Calculated properties

We ran r2SCAN on r2SCAN+rVV10 geometries on a surface Ta atom (bonded to 10 Ta, and to 2 C and W of the adsorbate; level with the adsorbate-free surface's top heavy atom; one of 2 alike) beside the adsorbed product of the step W(CO)5* → W(CO)4* + CO* (earlier: W(CO)6 dissociates at its bond to CO) on pristine Ta(110) (θ = 0.81 nm⁻²) (remark: the product may have lower forms) and found that its atoms-in-molecules (AIM) charge on Ta in the ground state is 0.66 e, its Bader charge of Ta with the core hole (hole charge included) is -0.12 e and its full span of initial-state Ta 4f7/2 XPS shifts within the set of like atoms (highest − lowest) is 0.34 eV.